Computed values

Crystal  Space group  Functional  States at the Fermi level [per eV per atom]
tetragonal Ta₂NbW₅  I4/mmm, no. 139  r2SCAN  0.41
Ca6Zn2Sn  Immm  r2SCAN  0.51
orthorhombic CaMgPtIn  Cmc2₁, no. 36  r2SCAN  0.38
monoclinic Zr₂Cr₄Ge₃C₃  C2/c, no. 15  r2SCAN  0.46
monoclinic Hf₂ZrNiPd₃As₄  Pm, no. 6  r2SCAN  0.12
tetragonal Ta₂MnRh₉  P4/mmm, no. 123  r2SCAN  0.71
Pd3Au2Sn2  R-3m  r2SCAN  0.39
cubic Fe₄SnP₁₂  Im3̄, no. 204  r2SCAN  0.18
cubic SrCaAl₄  F4̄3m, no. 216  r2SCAN  0.44
ScMgNiRh  P4mm  r2SCAN  0.30
TiRh4Zn3  P4/mmm  r2SCAN  0.34
tetragonal Cu₃Au₁₂Al  P4/mmm, no. 123  r2SCAN  0.31